transition-state theory on ωB97M-V//r2SCAN+rVV10 gives the reaction Mo(CO)6 → Mo(CO)5* + CO on amorphous Ta2O5 with 4.7 OH per nm² (1.27 nm² cell, gas at 10 Pa) (remark: not checked against measurements; one patch of a glass that a learned potential made; the slab has a lower form) a Arrhenius activation energy of desorption of the gaseous product (250 °C) of 0.22 eV and a log10 of the rate constant of desorption of the gaseous product in s⁻¹ (250 °C) of 12.1.

r2SCAN+rVV10 gives the reaction Zn(OCH3)* + CH3OH(g) → Zn(OCH3)2* + H* (on O) at a top Zn atom (originally bonded to 3 O) on wurtzite-type ZnO(10-10), clean surface (1.34 nm² cell) (remark: not checked against measurements; a state may be metastable) a reaction energy of the ligand's uptake of -1.50 eV.

r²SCAN predicts that Co migration by the interstitial mechanism in monoclinic HfO2 (P21/c) (path: the lowest for long-range travel within one plane, charge 0) (remark: a rival form or path lies close; the supercell may bias an open shell's anisotropy; not checked against measurements) has a slope of the migration barrier with tensile biaxial strain in the (001) plane of -110 meV/% and a slope of the migration barrier with tensile strain under uniaxial stress along [100] of -45 meV/%.

HSE06 (partly with r2SCAN force constants) + T-matrix and Boltzmann transport predicts that copper incorporated on the aluminum sublattice (CuAl) in sapphire (alumina) (charge -2, Cu relaxed off the site, no free-carrier scattering, 1e20 defects/cm³) (remark: the same calculation in r2SCAN missed its lab check on dopants that give free carriers; the defect's scattering is probably a little low; may not be converged in the phonon mesh) has a lattice thermal conductivity at 300 K (perpendicular to c) of 26.8 W/(m K) and a lattice thermal conductivity at 300 K (along c) of 28.1 W/(m K).

r2SCAN+rVV10 gives the reaction Ru(tmm)(CO)3 → Ru(tmm)(CO)2* + CO (Ru(tmm)(CO)3 = tricarbonyl(trimethylenemethane)ruthenium) at a full inhibitor layer of 1,2,4-triazole (bound by triazole + OH* → C2H2N3* + H2O; 3.4 per nm²), less one molecule per cell, on amorphous SiO2 surface with an OH density of 4.1 nm⁻² (1.45 nm² cell) (remark: one patch of a glass that a learned potential made; the slab has a lower form) a Bader charge of the reacting O atom at the transition state of -1.67 e, a Bader charge of the reacting Ru atom at the transition state of 0.84 e and a Bader charge of the reacting C atom at the transition state of 1.15 e.

rev-vdW-DF2 predicts that the C2H5* + O* → C2H4* + OH* step on the (111) surface of Pt (remark: not checked against measurements) has a reaction energy (each species adsorbed separately) of -0.26 eV.

ωB97M-V//PBE0-D3(BJ) predicts that gaseous Zr(OH)3 has a ground-state spin multiplicity of 2.

r2SCAN+rVV10 gives a Sb cluster of 3 atoms on the Si(111) surface, each top Si site bearing a single CH3 (lowest form found, unreacted with the surface) (remark: this method missed its lab check; may include a change of the surface itself) a binding energy per atom against isolated adatoms (positive if bound) of 1.71 eV, an energy to detach one atom as an isolated adatom of 2.36 eV and a binding energy per atom against free atoms (positive if bound) of 1.86 eV.

transition-state theory on HSE06-D3(BJ)//r2SCAN+rVV10 gives the reaction As (adatom) + P (top layer) → As (top layer) + P (adatom) (an adatom's exchange into the top layer) on unpassivated clean GaP(110) surface (1.25 nm² cell) (remark: not checked against measurements; a lower path may exist) a log10 of the rate constant of crossing the barrier in s⁻¹ (400 °C) of 3.8, a log10 of the rate constant of crossing the barrier in s⁻¹ (550 °C) of 5.4 and a log10 of the rate constant of crossing the barrier in s⁻¹ (700 °C) of 6.5.

scalar-relativistic r2SCAN gives a neutral Te atom interacting with a neutral La atom in vacuum (lowest electronic state found) an energy of the next electron configuration found above the lowest (2.2 Å apart) of 0.57 eV and an energy of the next electron configuration found above the lowest (2.4 Å apart) of 0.49 eV.

rev-vdW-DF2 gives one molybdenum atom adsorbed on a 1T-phase HfS2 monolayer (remark: the same calculation in r2SCAN+rVV10 missed its lab check on barriers; assumes that the spin changes freely along the path) a hopping diffusion barrier in the easiest direction of 1.471 eV.

LAK on r2SCAN geometries predicts that an O atom (bonded to 2 In and 1 Ga; 2.91 Å from the defect) at an O vacancy holding two H (charge 0; as two H on metals; the missing O was bonded to 3 In and 1 Zn; nearest metals In at 1.9 Å, In at 2.5 Å, In at 2.5 Å, Zn at 2.6 Å and In at 3.6 Å) in amorphous In-Ga-Zn oxide (In:Ga:Zn = 5:1:3) (remark: such values missed their lab check; a learned potential made the glass) has a quadrupole coupling C_Q of ¹⁷O of 4.89 MHz.

HSE06 on r2SCAN geometries gives a Zn atom (bonded to 4 O; 2.33 Å from the defect) at interstitial H (charge +1; as a hydroxyl; nearest metals Zn at 2.3 Å, Ga at 2.4 Å, Ga at 2.8 Å, Zn at 3.0 Å and Zn at 3.1 Å) in a-GaZnO (Ga:Zn = 1:2) (remark: such values missed their lab check; a learned potential made the glass; includes a lasting rearrangement of the glass) a quadrupole coupling C_Q of ⁶⁷Zn of 23.0 MHz.

LAK on r2SCAN geometries gives Ta-doped InGaZnO4 (R3m, 25% of Zn sites substituted, 3.1×10²¹ cm⁻³) (crystal with Ga and Zn in separate layers, periodic array of neutral dopants, at the undoped r2SCAN lattice, site symmetry m, no spin-orbit coupling) (remark: the same calculation in HSE06 missed its lab check; another form is close in energy, and other methods may prefer it) an optical effective mass along c (undoped host with as many electrons in rigid bands) of 1.04 m_e and an optical effective mass perpendicular to c (undoped host with as many electrons in rigid bands) of 0.694 m_e.

HSE06 (relaxed in HSE06) predicts that O_i defect in amorphous In-Ga oxide, cation ratio In:Ga = 2:1 (at a site where it rests at charge 0 as a peroxide ion, with O bonded to In at 2.12 Å, In at 2.19 Å, and O bonded to In at 2.22 Å, In at 2.25 Å, In at 2.35 Å) (remark: a learned potential made the glass; not checked against measurements, and a related check on crystals missed; one site in one model) has a transition level below conduction band (0/-1) of 0.09 eV, a transition level below conduction band (-1/-2) of 1.48 eV, a transition level above valence band (0/-2) of 1.80 eV, a transition level above valence band (0/-1) of 2.49 eV and a transition level above valence band (-1/-2) of 1.10 eV.

ωB97M-V//ωB97X-D3(BJ) predicts that the separation of the isolated, weakly bound cluster anion CHClBrI⁻ into CHBrI and Cl⁻ (remark: not checked against measurements) has a dissociation energy at 0 K of 1.10 eV.

r²SCAN gives the oxygen interstitial (O_i) in Au (gold) (Fm-3m) (most stable site, O next to 4 Au, O taken from H2O with release of H2) (remark: this method missed its lab check on heats of solution) a solution energy (without zero-point energy) of 3.68 eV and a solution energy (with zero-point energy) of 3.45 eV.

r2SCAN+rVV10 gives the etch step (*N)2(*NH)SiF + HF(g) + H2O(g) → (*N)(*NH)SiF2 + *NH + H2O(g) (HF breaking the Si-N back bond (to *N), with H2O as the proton's relay) on amorphous Si3N4 with 4.3 NH2 and 4.3 NH per nm² (at the Si that starts bonded to F at 1.61, N at 1.70, N at 1.78 and N at 1.82 Å, whose 1.78 Å bond breaks, 1.16 nm² cell) (remark: not checked against measurements; its edge-sharing tetrahedra may be unusually reactive; one patch of a glass that a learned potential made; one site of one small amorphous model; the surface is metastable, as it has a lower form) a reaction energy (from the separated reactants to the separated products) of -1.28 eV and a reaction energy (from the separated reactants to the adsorbed products, before desorption) of -1.86 eV.

ωB97X-D3(BJ) predicts that the transition state of the gas-phase reaction MoCl5 + Si(NH2)4 → Mo(NH2)Cl4 + SiCl(NH2)3 (doublet path; second reactant: a molecular model of an amino group; surface modeled: silicon nitride) has a magnitude of the imaginary frequency of 170 cm-1, a total Hirshfeld charge on the first reactant's atoms of -0.05 e and a net spin population on the first reactant's atoms of 1.00.

r2SCAN+rVV10 gives tetrakis(dimethylamido)zirconium adsorbed on bare Ru(0001) (1.01 nm² cell) (remark: crowded by its periodic images) a change in the cell's dipole moment on adsorption (positive if its positive end points outward) of 1.05 e Å, a change in work function on adsorption of -1.92 eV, a zero-point correction to the adsorption energy of 0.03 eV and a harmonic entropy of adsorption (250 °C, 1 bar) of -304 J/(mol K).

ωB97M-V/SMD//B3LYP-D4 with 12 explicit outer waters gives aqueous [Hg(NO3)(H2O)5]⁺ (octahedral, singlet, ligand bound by 1 O; ligand, in any protonation state: nitrate) a total intrinsic atomic orbital charge on the outer waters of 0.41 e.

optB88-vdW//r2SCAN+rVV10 gives HfCl4 adsorbed on a full inhibitor layer of (dimethylamino)dimethyl(octyl)silane (bound by SiMe2(nOct)(NMe2) → SiC11H26N* + CH3*; 1.3 per nm²) on bare W(110) slab (1.48 nm² cell) (remark: not checked against measurements; it binds more strongly between the inhibitors) a molecular adsorption energy (negative if bound) of -0.76 eV.

PBE0-D3(BJ)/SMD//B3LYP-D4 predicts that the aqueous cleavage of the B-O bond of B(OH)2-OSi(OH)3 (a cluster model of borosilicate glass) by water (3 further explicit waters, in pure water, associative path) (remark: this method missed its lab check) has a Gibbs energy of the product complex relative to the separated reactants (25 °C) of 7.4 kJ/mol.

LAK on r2SCAN geometries predicts that an O atom (bonded to 1 In and 2 Ga; 3.57 Å from the defect) at an O vacancy (charge +2; the missing O was bonded to 1 In, 1 Ga and 1 Zn; nearest metals Ga at 2.3 Å, In at 2.5 Å, Zn at 2.7 Å, Ga at 2.7 Å and Ga at 3.2 Å) in amorphous form of InGaZnO4 (remark: such values missed their lab check; a learned potential made the glass) has a quadrupole coupling C_Q of ¹⁷O of 3.61 MHz.